## CH3NCH2 adsorbed on Ru/Si-terminated CsCl-type RuSi(110)
detailed balance with unit sticking on r²SCAN+rVV10//rev-vdW-DF2 results
remark: the same calculation in rev-vdW-DF2 missed its lab check on binding energies
log10(k_d/s⁻¹) for desorption at 200 °C: 4.4
log10(k_d/s⁻¹) for desorption at 300 °C: 6.8
log10(k_d/s⁻¹) for desorption at 400 °C: 8.4

## GeO⁻ formation by electron attachment to gas-phase GeOBr with loss of a neutral bromine atom
PBE0-D3(BJ)//ωB97X-D3(BJ) results
remark: not checked against measurements
thermochemical threshold at 0 K: 0.77 eV

## β-Si3N4 in P63/m, no. 176, In substitutional on Si, 1E20 defects/cm3 of charge -3, In shifted off its lattice site (interstitial-like, adjacent vacancy), no phonon scattering by carriers, direction-averaged
r²SCAN + T-matrix and Boltzmann transport results
remark: this method missed its lab check on dopants that give free carriers; the defect's scattering is probably a little low; this method makes the pure crystal's conductivity far too high
defect contribution to the thermal resistivity at 300 K: 12 m K/kW

## ZnGaInO4 in P2/m, no. 10, complex formed by a Si substitutional on Ga and a native O interstitial, Ga and Zn ordered in rows, charge 0, spin 1/2, about C1 symmetry, nucleus: Zn with 5 O at 2.00 to 2.28 Å, 2.36 Å from the atom with the most spin
DD-PBE0 on HSE06 geometries results
remark: this charge is never the stable one; the isotropic part lacks core polarization
⁶⁷Zn Fermi contact parameter a: -9.50 MHz
axial component (A∥ − A_iso)/2 of the ⁶⁷Zn hyperfine tensor: 1.57 MHz

## a-SiO2 slab with 4.1 surface OH per nm², reaction O-H* + HfCp2Cl2 → O-Hf(C5H5)Cl2* + CpH (HfCp2Cl2 = dichlorobis(cyclopentadienyl)hafnium) at a full inhibitor layer of bis(dimethylamino)dimethylsilane (bound by SiMe2(NMe2)2 + H* → SiC4H12N* + C2H7N; 2.1 per nm²), simulation cell cross-section 1.45 nm²
optB88-vdW//r²SCAN+rVV10 results
remark: not checked against measurements; one patch of a glass that a learned potential made; the slab has a lower form
transition-state energy relative to the separated reactants: 1.28 eV
activation barrier relative to the adsorbed state: 2.44 eV
increase in TS energy caused by the inhibitor, relative to the uninhibited surface, each at its best site: 1.37 eV
reaction energy from the separated reactants to the adsorbed products: 0.71 eV
ΔE_r for non-interacting reactants going to non-interacting products: 0.23 eV

## orthorhombic NiSi in Pnma, no. 62, Ir substitutional on Ni
RPBE results
remark: not checked against measurements
minimum principal component of the elastic dipole tensor (positive = expansive): 4.5 eV
intermediate principal elastic dipole component (sign convention: positive = expansive): 5.2 eV
elastic dipole tensor, max. principal value (> 0 for expansion): 6.5 eV

## amorphous WO3 with 4.1 OH/nm² (model of the native oxide on W), reaction H2 → H* + H*, simulation cell cross-section 1.46 nm²
HSE06-D3(BJ)//r²SCAN+rVV10 results
remark: not checked against measurements; one patch of a glass that a learned potential made
reaction energy from the separated reactants to the adsorbed products: 0.90 eV

## C3H4NS⁺(aq), singlet; ligand, in any protonation state: thiazole
ωB97M-V/SMD//B3LYP-D4 with no outer waters results
energy of the highest occupied molecular orbital: -10.525 eV
E_LUMO (possibly a diffuse state): 0.057 eV
implicit solvation energy: -249.9 kJ mol⁻¹
magnitude of the dipole moment with the center of mass as origin: 4.07 D

## gas-phase dissociative ionization e⁻ + BCl2(StBu) → BCl(StBu) + Cl⁺ + 2 e⁻
ωB97M-V//ωB97X-D3(BJ) results
remark: not checked against measurements
thermochemical threshold at 0 K: 18.00 eV

## c-Si, Ir in an interstitial position, charge -1, atom: Si with 4 Si at 2.30 to 2.45 Å and 1 Ir at 2.37 Å, 2.4 Å from the defect
HSE06 ΔSCF on r²SCAN geometries results
remark: such values missed their lab check; one k-point can split like atoms by about 0.3 eV; the frozen core may make Si's shifts 10 to 20% too large
Si 2p XPS chemical shift relative to the defect-free host: -0.46 eV

## the gas-phase reaction Ti(MeCp)(OH)3 → Ti(MeCp)(OH)2 + OH
ωB97M-V//PBE0-D3(BJ) results
remark: not checked against measurements
DH_298 (bond dissociation enthalpy): 379.3 kJ mol⁻¹
Gibbs energy change on reaction at 298 K and 1 bar: 333 kJ mol⁻¹
Gibbs energy change on reaction at 500 K and 1 bar: 301 kJ mol⁻¹
Gibbs energy change on reaction at 700 K and 1 bar: 270 kJ mol⁻¹

## elementary step TiI4* + SiH3* → TiI3* + SiH3I* on Si/Ti-terminated Ti5Si3(0001)
RPBE//rev-vdW-DF2 results
remark: this method puts whole depositions too far uphill; its magnetic state may differ from rev-vdW-DF2's; the program warned about an electronic state; an adsorbate has partly split
energy of reaction with all species adsorbed separately: -0.98 eV

## c-ZrO2 (110) slab in vacuum (Fm-3m, 8 cation layers), with 3 adsorbed H2O per face in a 36 Å² surface unit cell
one-shot HSE06 on r²SCAN+rVV10 orbitals and geometries results
remark: not checked against measurements
ΔE_bulk of the parent phase relative to the m-phase (P21/c): 174.4 meV per cation

## RhCl(PF3)2* + H* → Rh(PF3)2* + HCl* on Rh(211)
harmonic transition-state theory on rev-vdW-DF2 results
remark: this method missed its lab check on barriers; a bond is so stretched that an adsorbate may be little more than its pieces; freeing the products takes more than this barrier; the barrier may be far too high, as the path may not begin at the reactant's lowest pose; probably too high; only an estimate, as no saddle converged; a reactant or product has no intact minimum
log10(k_f/s⁻¹) at 200 °C, per site at unit coverages: 1.2
log10(k_f/s⁻¹) at 300 °C, per site at unit coverages: 3.6
log10(k_f/s⁻¹) at 400 °C, per site at unit coverages: 5.3

## amorphous indium gallium zinc oxide with an atomic ratio of In:Ga:Zn = 4:1:1, O atom (bonded to 3 In and 1 Zn; 2.93 Å from the defect) at interstitial H (charge -1; as H on metal; nearest metals In at 1.8 Å, In at 1.9 Å, Zn at 3.1 Å, In at 3.3 Å and Ga at 3.3 Å)
r2SCAN meta-GGA results
remark: not checked against measurements; a learned potential made the glass; usually not the lowest form at this charge; without the cell's charged background, about 0.2 eV higher per unit of positive charge; with the core hole its sign may differ
O 1s binding energy shift without final-state effects, relative to the O average in the defect-free film: 0.17 eV
defect-induced initial-state shift in the O 1s binding energy of the same atom: -0.10 eV

## bare α-Al2O3(0001), reacted PCl3 (split into P (on O) and 3 × Cl (on Al)), coverage 0.73 per nm²
r²SCAN on r²SCAN+rVV10 geometries results
remark: other products may be lower
vacuum level (VL) shift due to the adsorbate, referenced to the adsorbate-free surface: 1.47 eV